{"compound": "O-atom loss on electron ionization of gaseous CoOCl2 (products: CoCl2⁺ + O + 2 e⁻)", "method": "B2GP-PLYP-D3(BJ)//ωB97X-D3(BJ)", "remark": "not checked against measurements", "minimum energy thermochemically required for the reaction at 0 K [eV]": 11.66}
{"compound": "substitutional titanium impurity on a host site 0.7 Å below the stepped (321) face of molybdenum", "method": "rev-vdW-DF2", "remark": "this method missed its lab check on pure metals", "E_sub (Ti replacing Mo, solid Ti and Mo as references) [eV]": -0.98, "energy of segregation from the corresponding site 4.0 Å deep to this site (negative if favorable) [eV]": -0.12}
{"compound": "a-Al2O3 slab with 7.2 surface OH per nm²", "system": "tricarbonyl(cycloheptatriene)molybdenum adsorbed on a full inhibitor layer of butylphosphonic acid (bound by BuPO3H2 + OH* → PC4H10O3* + H2O; 5.4 per nm²), less one molecule per cell,, 1.11 nm² surface unit cell, gas-phase pressure of 10 Pa", "method": "transition-state theory on optB88-vdW//r²SCAN+rVV10", "remark": "not checked against measurements; one patch of a glass that a learned potential made; the reference layer relaxed to a lower form; the slab has a lower form; with estimated vibrations", "log10 of the equilibrium fractional coverage by the intact molecule at 250 °C, ignoring reactions": -5.2}
{"compound": "aqueous reaction H2O + H16Si10 (SMILES [SiH2]1[SiH]2[SiH2][SiH]3[SiH2][SiH]1[SiH2][SiH]([SiH2]2)[SiH2]3) → H18OSi10 (SMILES O[SiH]1[SiH2][SiH]2[SiH2][SiH]([SiH3])[SiH2][SiH]([SiH2]1)[SiH2]2)", "system": "purely implicit solvation in pure water, undissociated molecules at 1 M", "method": "r²SCAN-D4/SMD//B3LYP-D4", "remark": "checked against only a few measurements", "free-energy change ΔG from reactants to products at 25 °C [kJ/mol]": -17.6}
{"compound": "SiHI* dissociation to SiI* + H* over the hexagonal MoSi2(10-11) surface with Si termination", "method": "r²SCAN+rVV10//rev-vdW-DF2", "remark": "not checked against measurements; the surface itself rearranges", "reaction energy with each species adsorbed separately [eV]": -0.52}
{"compound": "[Ni(H2O)6]²⁺ + NH2OH ⇌ [Ni(NH2OH)(H2O)5]²⁺ + H2O in water", "system": "ligand, in any protonation state: hydroxylamine", "method": "ωB97M-V/SMD//B3LYP-D4 with no outer waters", "remark": "this method missed its lab check; the method's mean absolute error on like measurements is 8.1 log units", "log10 K_assoc at T = 25 °C": 3.2, "standard Gibbs energy of reaction (ΔrG°) at 25 °C [kJ/mol]": -18.2}
{"compound": "the gas-phase reaction HCOOH → H2O + CO", "method": "transition-state theory on PBE0-D3(BJ) with Lindemann falloff", "remark": "the same calculation in ωB97M-V missed its lab check on main-group rates", "log10(k/s⁻¹) at 300 °C and 100 Pa N2": -13.6}
{"compound": "monoclinic ZrO2", "space_group": "P21/c", "system": "hydrogen–hafnium complex (H_i–Hf_Zr), charge -1, C1 symmetry, local vibrational mode: the highest of 3", "method": "r2SCAN", "fraction of the mode's kinetic energy localized on the defect's H atom": 0.97}
{"compound": "elementary step Ti(NH2)Br4* → Ti(NH)Br4* + H* at the N/Ti-terminated (100) surface of TiN", "method": "rev-vdW-DF2", "remark": "this method puts whole depositions too far uphill", "reaction energy with each species adsorbed separately [eV]": 0.83}
{"compound": "the gas-phase dissociative electron attachment e⁻ + Ir(OH)3 → Ir(OH)2⁻ + OH", "method": "B2GP-PLYP-D3(BJ)//ωB97X-D3(BJ)", "remark": "not checked against measurements", "minimum energy thermochemically required for the reaction at 0 K [eV]": 1.38}
{"compound": "an O vacancy in a stack of amorphous Ta2O5 between TiN(001) electrodes with 5.2 more O per nm²", "system": "1.9 Å from the electrode's outer plane at interface 2, at a site bonded to 1 Ta + 1 Ti, 8.6×10¹³ per cm²", "method": "LAK", "remark": "one site in one model; only metastable here; only its sign was checked against measurements", "electron barrier shift (positive for an increase in effective work function) [eV]": -0.24}
{"compound": "polar Pca2_1 Hf0.5Zr0.5O2(111) slab between the (0001) faces of two ruthenium electrodes shorted together", "system": "6 cation planes thick, ordered alloy, hcp Ru strained to fit the film, abrupt single-domain model, polarization counted from cubic fluorite, polarized from bottom to top, with one O vacancy just above cation plane 5 from the bottom (by its place in the cubic fluorite), on a site that is threefold in the bulk, one per 45 Å², neutral cell", "method": "RPBE on r²SCAN+rVV10 geometries", "remark": "not checked against measurements", "uncorrected vacancy formation energy referenced to O2 at 0 K [eV]": 4.93}